N₄Sr₄Zr(011) slab (P1̄) / r²SCAN / E_surf 0.86 J/m²
NaTeTl(101) slab (P4/nmm) / r2SCAN+rVV10 / E_surf 0.30 J/m²
Au₃Cd(111) slab (Pm3̄m) / r²SCAN / E_surf 0.81 J/m²
PSe₂(121̄) slab (P2₁) / r2SCAN+rVV10 / E_surf 0.22 J/m²
Y2MnO4(AsO4) (I-4m2), (100) surface / r²SCAN / E_surf 0.65 J/m²
NOTi₄(001) slab (P2/m) / r²SCAN / E_surf 2.17 J/m²
CaSrTl(013) slab (Pnma) / r²SCAN / E_surf 0.61 J/m²
AgTe₂Tm(101̄3) slab (P3̄m1) / r²SCAN / E_surf 0.39 J/m²
V5C2 (C2/c), (110) surface / r²SCAN / E_surf 3.19 J/m²
Cl₆Sr₂V(011) slab (P2₁/c) / r²SCAN / E_surf 0.31 J/m²
double perovskite Ca₃O₆W(010) slab / r²SCAN / E_surf 1.13 J/m²
Pd₆Sn₄Sr(112̄1) slab (P6̄m2) / r2SCAN+rVV10 / E_surf 1.25 J/m²